Calculated properties

We ran HSE06 on carbon dioxide (CO2) (I-42d) and found that its calculated band gap is 10.06 eV.
When AgAsO5Ti (Pna21) is calculated with r2SCAN+rVV10, the magnetic moment is 0.00 μB/atom.
When Ta4WPd3Se (P4/nmm) is calculated with a calculation of the electrons' pair interaction (RPA screening on LDA's bands), the screened Coulomb repulsion μ is 0.20.
When HfMg2N6Zr3 (P-1) is calculated with r2SCAN, the shear modulus is 172 GPa and the Young's modulus is 413 GPa.
We ran r2SCAN+rVV10 on the (100) face of cobalt oxyhydroxide (CoO(OH)) (Pnma) (ISPIN = 1) and found that its ionization potential is 4.28 eV.
We ran r2SCAN+rVV10 on BiO2Rb (C2/c) and found that its volume is 20.5 Å³/atom.
We ran r2SCAN on Li2NbO4Ta (Pmma) and found that its magnetic moment is 0.00 μB/atom.
We ran HSE06 on Cd2K2O12S3 (P213) and found that its formation energy is -1.64 eV/atom.